Calculated properties

r2SCAN+rVV10 predicts that the reaction Ru(dmbd)(CO)3 → Ru(dmbd)(CO)3* (between the inhibitors; Ru(dmbd)(CO)3 = tricarbonyl(2,3-dimethylbutadiene)ruthenium) at a full inhibitor layer of aniline (bound by aniline → C6H6N* + ½ H2; 1.9 per nm²) on bare Ru(0001) (1.57 nm² cell) (remark: not checked against measurements; other bonds change too) has a ΔE, separated reactants → adsorbed products of -3.81 eV.